Compound, System, Method, Remark, Se 4p share of the extra electron's orbital in the fragmented anion [%], Root-mean-square radius of the extra electron's orbital in the fragmented anion [Å]
gaseous SeH(iPr), name: hydrido(isopropyl)selenium, ωB97M-V//ωB97X-D3(BJ), the ion is at best metastable, 95, 1.7